gas-phase reaction Se(iBu)2 → Se(iBu) + iBu by ωB97M-V//PBE0-D3(BJ) => reaction enthalpy for bond cleavage at 298 K 266.2 kJ/mol, ΔrG (298 K, 1 bar) 206 kJ/mol, ΔrG (500 K, 1 bar) 163 kJ/mol, ΔrG (700 K, 1 bar) 119 kJ/mol
clean Si(100)-p(2×2) surface with asymmetric dimers, C atom (bonded to 3 H and N) of intact adsorbed MeNH2, adsorbate coverage of 0.85 per nm² by HSE06 ΔSCF on r2SCAN+rVV10 geometries (remark: not checked against measurements) => core-level C 1s binding-energy shift (relative to C bonded to 3 H and N in gaseous MeNH2) 0.11 eV
WSi2 in I4/mmm, C11b, [100](001) shear, all other σij = 0 by DFT-r2SCAN => small-strain shear modulus 221 GPa
aminated monoclinic HfO2(001) with bridging NH2 and OH densities of 3.8 and 3.8 nm⁻², etch step *Hf + *NH2 + HF(g) + NH3(g) → *Hf-F + NH3(g) + NH3(g) (HF turning NH2 into NH3, with NH3 as the proton's relay), 1.06 nm² slab cell by r2SCAN+rVV10 (remark: not checked against measurements; a better way to the gas may need less; the surface is metastable, as it has a lower form) => ΔE_des for both gaseous products 1.70 eV